{"formula": "hexagonal CdSe", "sg": "P63mc", "case": "wurtzite phase, under uniaxial tensile stress in the [10-10] direction", "xc": "r2SCAN", "remark": "not checked against measurements", "engineering tensile strain at the peak stress [%]": 19.3}
{"formula": "NiAl", "sg": "Pm-3m", "case": "in tension along [210], other stresses relaxed", "xc": "r2SCAN", "remark": "not checked against measurements; in r2SCAN an instability sets in before the peak", "engineering tensile strain at the peak stress [%]": 40}
{"formula": "orthorhombic Si2N2O", "sg": "Cmc21", "case": "sinoite structure, axes c < b < a, uniaxial tension along [010], other stresses relaxed", "xc": "PBEsol", "remark": "not checked against measurements", "engineering tensile strain at the peak stress [%]": 30}
{"formula": "InAs", "sg": "F-43m", "case": "in tension along [211], other stresses relaxed", "xc": "RPBE", "remark": "not checked against measurements", "engineering tensile strain at the peak stress [%]": 17.5}
{"formula": "KTaO3", "sg": "Pm-3m", "case": "cubic perovskite structure, in tension along [110], other stresses relaxed", "xc": "PBEsol", "remark": "not checked against measurements; in r2SCAN an instability sets in before the peak", "engineering tensile strain at the peak stress [%]": 37.5}
{"formula": "cubic VC", "sg": "Fm-3m", "case": "under [100] uniaxial tensile stress", "xc": "RPBE", "remark": "not checked against measurements; in r2SCAN an instability sets in before the peak", "engineering tensile strain at the peak stress [%]": 17.5}
{"formula": "cubic LiF", "sg": "Fm-3m", "case": "under [110] uniaxial tensile stress", "xc": "r2SCAN", "remark": "not checked against measurements; in r2SCAN an instability sets in before the peak", "engineering tensile strain at the peak stress [%]": 25}
{"formula": "WS2", "sg": "P63/mmc", "case": "2H polytype, in tension along [10-10], other stresses relaxed", "xc": "r2SCAN+rVV10", "remark": "not checked against measurements", "engineering tensile strain at the peak stress [%]": 25}